Calculated properties

Compound, Space group, System, Functional, Remark, Ionization energy [eV]
BaNdInO4, P21/c, "(001) surface, ending in O over In, from the bulk band edges", r2SCAN meta-GGA, 4f levels left out, 5.39
GaAl3N4, Pmn21, "(100) surface, ending in Al2N2 over GaAlN2, from the bulk band edges", HSE06 hybrid DFT, -, 6.66
GaNbO4, C2/m, "(010) surface, ending in GaNbO4 over GaNbO4, from the bulk band edges", r2SCAN meta-GGA, -, 7.46
monoclinic sodium hexafluoroscandate, -, "(10-1)-oriented surface, outermost layer F, subsurface F, from the bulk band edges", r2SCAN meta-GGA, -, 8.71
ordered Hf0.5Zr0.5O2, P-1, "(001)-oriented surface, outermost layer O, subsurface O and Zr, from the bulk band edges", r2SCAN meta-GGA, -, 7.54
MgGeP2, I-42d, "(101) surface, ending in half a plane of P over Mg, from the bulk band edges", HSE06 hybrid DFT, -, 5.11
Cu3BaO4, Cmmm, "(001)-oriented surface, outermost layer a half-occupied layer of Ba, subsurface Cu3O4, from the bulk band edges", r2SCAN meta-GGA, -, 2.05
PtAg2F6, R-3, "(01-12)-oriented surface, outermost layer F, subsurface Ag, from the bulk band edges", HSE06 hybrid DFT, -, 9.06
defect chalcopyrite zinc indium telluride, -, "(100)-oriented surface, outermost layer Te, subsurface Te and ZnIn2, from the bulk band edges", HSE06 hybrid DFT, -, 6.05
clinopyroxene CaZnGe2O6, C2/c, "(010) surface, ending in 2 O over Ca, from the bulk band edges", HSE06 hybrid DFT, -, 8.24
BaNpO2(PO4)·H2O, P21/c, "(011)-oriented surface, outermost layer H (out of OH), subsurface O (out of OH), NpO2 (out of NpO2H), O, H (out of NpO2H), H, H (out of OH), O (out of OH) and P, from the bulk band edges", HSE06 hybrid DFT, -, 6.23
Gd3Y13O24, C2, "(110) surface, ending in O over YO, from the bulk band edges", r2SCAN meta-GGA, -, 5.13